Calculated properties

* decomposition of adsorbed CH$_{2}$C to adsorbed CH$_{2}$ and adsorbed atomic carbon on Si-terminated TaSi$_{2}$(10-12): r²SCAN+rVV10//rev-vdW-DF2 (remark: the same calculation in rev-vdW-DF2 missed its lab check) activation barrier from the adsorbed reactant 1.16 eV
* the reaction MoCp(NO)* → Mo(Cp)* + NO* on Mo(110): rev-vdW-DF2 (remark: this method missed its lab check; only an estimate, as no saddle converged) activation barrier from the adsorbed reactant 1.00 eV
* the reaction CH3NCH* → CH3NC* + H* on Cu(111): optB88-vdW//rev-vdW-DF2 (remark: the same calculation in rev-vdW-DF2 missed its lab check) activation barrier from the adsorbed reactant 0.99 eV
* the reaction AlH(CH3)2Cl* → AlH(CH3)2* + Cl* on Al/Ir-terminated IrAl(110): RPBE//rev-vdW-DF2 (remark: a bond is so stretched that an adsorbate may be little more than its pieces) activation barrier from the adsorbed reactant 0.39 eV
* SiH$_{2}$N(C(CH$_{3}$)(NCH(CH$_{3}$)$_{2}$))(CH(CH$_{3}$)$_{2}$)* → SiHN(C(CH$_{3}$)(NCH(CH$_{3}$)$_{2}$))(CH(CH$_{3}$)$_{2}$)* + H* on the Ni/Si-terminated NiSi(111) surface: rev-vdW-DF2 (remark: this method missed its lab check; the surface itself rearranges) activation barrier from the adsorbed reactant 0.17 eV
* reaction Al(C2H5)3* → Al(C2H5)2* + C2H5* on Al-terminated RuAl(100) precovered with 1.9 tmm per nm², 1.07 nm² cell, tmm: trimethylenemethane: optB88-vdW//rev-vdW-DF2 (remark: the same calculation in rev-vdW-DF2 missed its lab check on clean surfaces' barriers; the barrier may be too high, as the path starts above the reactants' lowest state) activation barrier from the adsorbed reactant 1.07 eV, energy of the transition state relative to the gas-phase reactant -0.64 eV, energy of the transition state less that on the clean surface, both relative to the gas 0.31 eV
* elementary step CCCC* → 2C2* on silicon-terminated PtSi(011) (indexed with b < a < c): RPBE//rev-vdW-DF2 activation barrier from the adsorbed reactant 3.30 eV
* reaction Al(iPr-amd)Cl* → AlCl* + iPr-amd* on Al/Co-terminated CoAl(110), iPr-amd: N,N'-diisopropylacetamidinate: RPBE//rev-vdW-DF2 (remark: the program warned about an electronic state) activation barrier from the adsorbed reactant 1.47 eV
* Pt(111): cyclo[C(CH$_{2}$)CHCHCHCH]* → cyclo[C(CH$_{2}$)CCHCHCH]* + H*: r²SCAN+rVV10//rev-vdW-DF2 (remark: the same calculation in rev-vdW-DF2 missed its lab check) activation barrier from the adsorbed reactant 1.42 eV, energy of the transition state relative to the gas-phase reactant -2.54 eV
* surface reaction N(CH$_{3}$)$_{2}$(a) → CH$_{3}$NCH$_{2}$(a) + H(a) on the Si termination of hexagonal MoSi$_{2}$(10-11): r²SCAN+rVV10//rev-vdW-DF2 (remark: the same calculation in rev-vdW-DF2 missed its lab check) activation barrier from the adsorbed reactant 1.10 eV
* the reaction CH2CHCH2* → CH2CHCH* + H* on Ir(111): optB88-vdW//rev-vdW-DF2 (remark: the same calculation in rev-vdW-DF2 missed its lab check) activation barrier from the adsorbed reactant 0.59 eV
* *CH$_{3}$CH$_{2}$CH$_{2}$CH$_{2}$ → *CH$_{3}$CH$_{2}$CHCH$_{2}$ + *H over Ru(0001): rev-vdW-DF2 (remark: this method missed its lab check) activation barrier from the adsorbed reactant 0.12 eV
* *NiI$_{2}$ → *NiI + *I over Ni(111): RPBE//rev-vdW-DF2 (remark: the saddle has no imaginary mode on a rigid slab) activation barrier from the adsorbed reactant 0.31 eV
* the reaction Ta(NH2)(HF)F3* → Ta(NH2)F3* + HF* on N-terminated ε-TaN(10-11): rev-vdW-DF2 (remark: this method missed its lab check; freeing the products takes more than this barrier; a reactant or product has no intact minimum) activation barrier from the adsorbed reactant 0.11 eV
* the reaction Rh(CH3C(O)CHC(CH2)O)(CO)2* → Rh(CO)2* + CH3C(O)CHC(CH2)O* on Rh(211): RPBE//rev-vdW-DF2 (remark: an earlier saddle may be higher) activation barrier from the adsorbed reactant 0.61 eV
* the reaction SiCl3CH2CHCH2* → CH2CHCH2* + SiCl3* on Si-terminated MnP-type RhSi(011) (axes b < a < c): RPBE//rev-vdW-DF2 (remark: the reactant is unbound in this method, so this means little) activation barrier from the adsorbed reactant 1.41 eV